DFT results

Task: estimate the transition-state theory on optB88-vdW//r2SCAN+rVV10 (no better than guessing on published processes) result for the initial uptake of RuO4 after the inhibitor aniline (100 Pa; a layer with a one-molecule gap in each cell wherever it stays) on bare Ru(0001) against SiOCH (modelled by methylated amorphous SiO₂ with 2.8 Si-CH₃ and 1.4 OH per nm²) (precursor gas at 10 Pa) (remark: r2SCAN+rVV10 missed its lab check on sticking probabilities; first steps on ideal surfaces, not a film's selectivity; one patch of a glass that a learned potential made; the slab may have a lower form; this approach missed its lab check on selectivity; uptake on Ru(0001) may be too high; uptake on SiOCH is rough).
Answer: orders of magnitude by which uptake on Ru(0001) is faster than on SiOCH at 150 °C 12.0, orders of magnitude by which uptake on Ru(0001) is faster than on SiOCH at 250 °C 10.5 and orders of magnitude by which uptake on Ru(0001) is faster than on SiOCH at 350 °C 9.5